Compound, Symmetry, Method, Result
AgSb4Te7, "P-3m1, No. 164", r2SCAN+rVV10, unscreened Drude plasma frequency ħω_p 2.05 eV; lowest of the three principal unscreened plasma energies 1.47 eV; lowest volume plasmon energy E_p 16.24 eV; solar energy absorption of an opaque layer 39 %; luminous transmittance of a 10 nm thick film 9 %; hyperbolic window width 0.00 eV
ZrMg3Sc2, "P4/mmm, No. 123", r²SCAN, unscreened Drude plasma frequency ħω_p 2.70 eV; lowest of the three principal unscreened plasma energies 2.24 eV; lowest volume plasmon energy E_p 12.61 eV; plasmonic figure of merit −ε′/ε″ at 633 nm 0.09; solar energy absorption of an opaque layer 41 %; luminous transmittance of a 10 nm thick film 21 %
Mg4Ag, R-3m, r²SCAN, unscreened Drude plasma frequency ħω_p 7.35 eV; lowest of the three principal unscreened plasma energies 7.25 eV; lowest volume plasmon energy E_p 10.08 eV; plasmonic figure of merit −ε′/ε″ at 633 nm 3.4; solar energy absorption of an opaque layer 10 %; luminous transmittance of a 10 nm thick film 28 %
ZnCu2Ni2, "C2/m, No. 12", r²SCAN, unscreened Drude plasma frequency ħω_p 5.85 eV; lowest of the three principal unscreened plasma energies 5.63 eV; lowest volume plasmon energy E_p 11.12 eV; plasmonic figure of merit −ε′/ε″ at 633 nm 0.41; solar energy absorption of an opaque layer 35 %; luminous transmittance of a 10 nm thick film 26 %
Pd3SrB, "I4mm, No. 107", r²SCAN, unscreened Drude plasma frequency ħω_p 4.12 eV; lowest of the three principal unscreened plasma energies 3.65 eV; onset of interband transitions 0.45 eV; solar energy absorption of an opaque layer 46 %; luminous transmittance of a 10 nm thick film 23 %; hyperbolic window width 0.00 eV
GaMg4Ca, "Pmma, No. 51", r²SCAN, unscreened Drude plasma frequency ħω_p 4.06 eV; lowest of the three principal unscreened plasma energies 3.26 eV; lowest volume plasmon energy E_p 11.04 eV; plasmonic figure of merit −ε′/ε″ at 633 nm 0.75; solar energy absorption of an opaque layer 29 %; luminous transmittance of a 10 nm thick film 18 %
CaPd3In5, Cmcm, r²SCAN, unscreened Drude plasma frequency ħω_p 3.95 eV; lowest of the three principal unscreened plasma energies 2.88 eV; lowest volume plasmon energy E_p 10.88 eV; plasmonic figure of merit −ε′/ε″ at 633 nm 0.56; solar energy absorption of an opaque layer 33 %; luminous transmittance of a 10 nm thick film 31 %
Ti2HfP, "Cmcm, No. 63", r²SCAN, unscreened Drude plasma frequency ħω_p 2.86 eV; lowest of the three principal unscreened plasma energies 2.26 eV; lowest volume plasmon energy E_p 19.33 eV; solar energy absorption of an opaque layer 46 %; luminous transmittance of a 10 nm thick film 27 %; hyperbolic window width 0.00 eV